Simulation summary

* orthorhombic Al$_5$Au$_3$Y$_2$ in Ibam: DFT (r2SCAN) magnetization M 0.00 Bohr magnetons per atom
* Heusler MnPd$_2$Sb in Fm$\bar{3}$m: DFT (r2SCAN) magnetization M 1.13 Bohr magnetons per atom [observed: saturation moment per atom = 1.1 μB (L2_1 Heusler)]
* hexagonal Y$_2$Ge in P$\bar{6}$2m: DFT (r2SCAN) magnetization M 0.66 Bohr magnetons per atom
* cubic RuSeS in P2$_1$3: DFT (r2SCAN) magnetization M 0.00 Bohr magnetons per atom